Relaxed structures from a DFT study of atomic F adsorbed on Ru/Si-terminated CsCl-type RuSi(110) precovered with 12.3 F per nm²

They can include metastable forms and reference structures, such as a clean host or a free molecule. Learned potentials proposed many of the starting structures, and made any amorphous part.

A slab (F13Ru32Si32), relaxed in rev-vdW-DF2 with the first 32 atoms held:
77
Lattice="10.1525 0 0 -3.3842 9.5719 0 0 0 22.5" pbc="T T F"
Ru 0.846 1.196 6
Si 3.384 1.196 6
Ru 5.922 1.196 6
Si 8.46 1.196 6
Si 0 3.59 6
Ru 2.538 3.59 6
Si 5.076 3.59 6
Ru 7.614 3.59 6
Ru -0.846 5.982 6
Si 1.692 5.982 6
Ru 4.23 5.982 6
Si 6.768 5.982 6
Si -1.692 8.375 6
Ru 0.846 8.375 6
Si 3.384 8.375 6
Ru 5.922 8.375 6
Si 0 0 8.072
Ru 2.538 0 8.072
Si 5.076 0 8.072
Ru 7.614 0 8.072
Ru -0.846 2.393 8.072
Si 1.692 2.393 8.072
Ru 4.23 2.393 8.072
Si 6.768 2.393 8.072
Si -1.692 4.786 8.072
Ru 0.846 4.786 8.072
Si 3.384 4.786 8.072
Ru 5.922 4.786 8.072
Ru -2.538 7.179 8.072
Si 0 7.179 8.072
Ru 2.538 7.179 8.072
Si 5.076 7.179 8.072
Ru 0.829 1.208 9.99
Ru 5.942 1.242 9.985
Ru 2.551 3.64 10.012
Ru -0.84 5.969 10.019
Ru 4.242 5.987 10.001
Ru 5.936 8.373 9.998
Si -0.016 3.524 10.139
Ru 7.652 3.613 10.058
Ru 0.87 8.421 10.08
Si 3.326 1.234 10.183
Si 5.095 3.58 10.163
Si 1.651 5.999 10.201
Si 6.734 5.998 10.203
Si -1.67 8.338 10.176
Si 3.403 8.347 10.196
Si 8.432 1.148 10.262
Ru 2.369 0.068 12.025
Ru 4.143 2.468 12.01
Ru 5.851 4.75 12.045
Ru 0.824 4.616 12.12
Ru 2.555 7.03 12.14
Ru -2.534 7.202 12.055
Ru 9.301 2.298 12.227
Ru 4.391 9.326 12.157
Si 8.42 4.705 12.409
F 5.612 0.825 12.636
Si 3.23 4.623 12.581
Si 5.144 7.053 12.556
Si 10.111 0.047 12.709
Si 1.27 8.969 12.678
F 2.302 1.848 13.652
Si 0.927 2.861 13.675
Si 0.728 6.338 13.659
F -0.709 7.174 13.75
F 6.427 2.816 13.99
F 8.143 4.908 14.033
Si 7.879 2.061 14.113
F 3.543 4.417 14.184
F 5.222 6.903 14.182
F 0.878 9.182 14.249
F -3.227 9.296 14.305
F 7.426 0.482 14.382
F 0.87 3.078 15.247
F 1.12 6.255 15.197
F 8.369 2.468 15.567

A slab (F13Ru32Si32), relaxed in rev-vdW-DF2 with the first 32 atoms held:
77
Lattice="10.1525 0 0 -3.3842 9.5719 0 0 0 22.5" pbc="T T F"
Ru 0.846 1.196 6
Si 3.384 1.196 6
Ru 5.922 1.196 6
Si 8.46 1.196 6
Si 0 3.59 6
Ru 2.538 3.59 6
Si 5.076 3.59 6
Ru 7.614 3.59 6
Ru -0.846 5.982 6
Si 1.692 5.982 6
Ru 4.23 5.982 6
Si 6.768 5.982 6
Si -1.692 8.375 6
Ru 0.846 8.375 6
Si 3.384 8.375 6
Ru 5.922 8.375 6
Si 0 0 8.072
Ru 2.538 0 8.072
Si 5.076 0 8.072
Ru 7.614 0 8.072
Ru -0.846 2.393 8.072
Si 1.692 2.393 8.072
Ru 4.23 2.393 8.072
Si 6.768 2.393 8.072
Si -1.692 4.786 8.072
Ru 0.846 4.786 8.072
Si 3.384 4.786 8.072
Ru 5.922 4.786 8.072
Ru -2.538 7.179 8.072
Si 0 7.179 8.072
Ru 2.538 7.179 8.072
Si 5.076 7.179 8.072
Ru 0.862 1.188 10.021
Ru 5.901 1.192 10.033
Ru -0.89 5.998 9.976
Ru 4.235 5.991 9.988
Ru 0.843 8.385 9.998
Ru 5.958 8.376 10.013
Si 0.065 3.602 10.149
Ru 2.572 3.615 10.053
Ru 7.629 3.592 10.09
Si 3.353 1.205 10.228
Si 8.441 1.234 10.205
Si 5.115 3.573 10.247
Si 1.672 6.019 10.159
Si 6.725 5.985 10.193
Si -1.66 8.378 10.199
Si 3.428 8.384 10.181
Ru -0.636 2.377 12.001
Ru 0.679 4.942 12.013
Ru 2.561 7.187 12.042
Ru 5.741 4.904 12.12
Ru 7.628 7.138 12.124
Ru -0.727 9.479 12.129
Ru 4.33 9.569 12.067
Ru 4.203 2.37 12.25
Si 8.31 4.686 12.342
Si 5.194 0.077 12.535
Si 3.221 4.652 12.46
Si -3.279 9.509 12.482
Si 5.062 7.229 12.594
Si 0.039 7.231 12.65
F 1.082 2.584 13.669
F 7.212 1.979 13.763
F 8.55 4.274 13.91
Si 2.653 2.102 14.008
Si 5.716 2.626 14.045
F 2.834 4.985 14.036
F 10.008 0.13 14.083
F 7.645 7.044 14.084
F 2.049 9.319 14.133
F 0.275 7.083 14.245
F 4.812 7.362 14.193
F 2.44 0.492 14.338
F 6.009 4.234 14.31
F 5.447 2.131 15.528
F 2.792 2.694 15.472

A slab (F13Ru32Si32), relaxed in rev-vdW-DF2 with the first 32 atoms held:
77
Lattice="10.1525 0 0 -3.3842 9.5719 0 0 0 22.5" pbc="T T F"
Ru 0.846 1.196 6
Si 3.384 1.196 6
Ru 5.922 1.196 6
Si 8.46 1.196 6
Si 0 3.59 6
Ru 2.538 3.59 6
Si 5.076 3.59 6
Ru 7.614 3.59 6
Ru -0.846 5.982 6
Si 1.692 5.982 6
Ru 4.23 5.982 6
Si 6.768 5.982 6
Si -1.692 8.375 6
Ru 0.846 8.375 6
Si 3.384 8.375 6
Ru 5.922 8.375 6
Si 0 0 8.072
Ru 2.538 0 8.072
Si 5.076 0 8.072
Ru 7.614 0 8.072
Ru -0.846 2.393 8.072
Si 1.692 2.393 8.072
Ru 4.23 2.393 8.072
Si 6.768 2.393 8.072
Si -1.692 4.786 8.072
Ru 0.846 4.786 8.072
Si 3.384 4.786 8.072
Ru 5.922 4.786 8.072
Ru -2.538 7.179 8.072
Si 0 7.179 8.072
Ru 2.538 7.179 8.072
Si 5.076 7.179 8.072
Ru 0.818 1.176 10.027
Ru 5.929 1.194 10.037
Ru -0.848 5.977 10.024
Ru 4.213 5.96 10.014
Ru 0.884 8.41 10.035
Ru 5.915 8.382 10.022
Si 5.138 3.521 10.14
Ru 2.566 3.603 10.051
Ru 7.644 3.623 10.083
Si -1.642 8.313 10.098
Si 3.421 8.363 10.067
Si 3.307 1.228 10.242
Si 0.038 3.536 10.173
Si 1.638 6.032 10.238
Si 6.706 6.032 10.214
Si 8.394 1.278 10.277
Ru 4.292 2.404 12.023
Ru -2.502 7.208 12.021
Ru -0.96 9.485 12.035
Si 6.67 9.547 12.025
Ru 0.81 4.784 12.095
Ru 5.857 4.856 12.066
Ru 2.614 7.296 12.059
Ru 4.186 9.53 12.115
Ru -0.616 2.357 12.202
Si 3.408 4.879 12.327
Si 5.038 0.02 12.402
Si -1.644 4.826 12.376
Si 1.405 1.664 13.342
Si 0.766 6.702 13.454
F -0.598 7.673 13.6
F 6.157 2.629 13.81
F 4.321 7.479 13.804
Si 7.32 1.458 13.924
F 2.761 2.464 13.854
Si 5.572 6.36 13.896
F 4.669 0.027 14.025
F 8.194 4.844 14.004
F 3.135 4.87 13.963
F 6.774 7.436 14.251
F 8.627 2.372 14.35
F 0.967 1.08 14.782
F 1.076 6.541 15.01
F 7.027 0.729 15.308
F 5.374 5.668 15.313

A slab (F12Ru32Si32), relaxed in rev-vdW-DF2 with the first 32 atoms held:
76
Lattice="10.1525 0 0 -3.3842 9.5719 0 0 0 22.5" pbc="T T F"
Ru 0.846 1.196 6
Si 3.384 1.196 6
Ru 5.922 1.196 6
Si 8.46 1.196 6
Si 0 3.59 6
Ru 2.538 3.59 6
Si 5.076 3.59 6
Ru 7.614 3.59 6
Ru -0.846 5.982 6
Si 1.692 5.982 6
Ru 4.23 5.982 6
Si 6.768 5.982 6
Si -1.692 8.375 6
Ru 0.846 8.375 6
Si 3.384 8.375 6
Ru 5.922 8.375 6
Si 0 0 8.072
Ru 2.538 0 8.072
Si 5.076 0 8.072
Ru 7.614 0 8.072
Ru -0.846 2.393 8.072
Si 1.692 2.393 8.072
Ru 4.23 2.393 8.072
Si 6.768 2.393 8.072
Si -1.692 4.786 8.072
Ru 0.846 4.786 8.072
Si 3.384 4.786 8.072
Ru 5.922 4.786 8.072
Ru -2.538 7.179 8.072
Si 0 7.179 8.072
Ru 2.538 7.179 8.072
Si 5.076 7.179 8.072
Ru 0.824 1.206 9.997
Ru 5.947 1.245 9.987
Ru 2.555 3.636 10.019
Ru 7.643 3.615 10.04
Ru -0.839 5.963 10.029
Ru 4.246 5.989 10.018
Ru 5.939 8.372 10.009
Si 0.003 3.517 10.143
Ru 0.864 8.414 10.071
Si 3.327 1.22 10.185
Si 5.096 3.586 10.172
Si 1.665 6.001 10.203
Si 6.715 6.008 10.216
Si -1.677 8.331 10.177
Si 3.393 8.355 10.2
Si 8.43 1.151 10.277
Ru 2.346 0.051 12.03
Ru 4.174 2.424 11.998
Ru 0.844 4.638 12.13
Ru 5.868 4.734 12.083
Si 8.442 4.771 12.063
Ru -2.516 7.2 12.085
Ru 4.351 9.343 12.149
Ru 9.271 2.357 12.225
Ru 2.538 7.044 12.151
Si 3.25 4.608 12.539
Si 5.146 7.06 12.562
Si 10.064 0.102 12.719
Si 1.243 8.962 12.718
F 5.642 0.773 12.852
F 2.311 1.848 13.6
Si 0.931 2.862 13.654
Si 0.745 6.311 13.717
F 6.35 3.128 13.814
F -0.767 6.973 13.895
Si 7.85 2.436 14.101
F 3.574 4.406 14.145
F 5.168 6.936 14.194
F 0.679 9.119 14.25
F -3.273 9.324 14.308
F 7.447 1.035 14.791
F 0.886 3.004 15.239
F 1.219 6.242 15.234
F 8.305 3.377 15.313
